r2SCAN + T-matrix and Boltzmann transport run on beta-SiC, Mg_C, charge +1, 1 unpaired electron, Mg relaxed off the site, like an interstitial beside a vacancy, no free-carrier scattering, 1e20 defects/cm³ (remark: this method missed its lab check on dopants that give free carriers; the defect's scattering is probably a little low; leaves out scattering by the defect's spin or reorientation; may not be converged in the phonon mesh; rough, as its electronic state depends on the k-points) finished: phonon heat conductivity at a temperature of 200 K = 190 W/m-K, phonon heat conductivity at a temperature of 400 K = 123 W/m-K, phonon heat conductivity at a temperature of 600 K = 94.0 W/m-K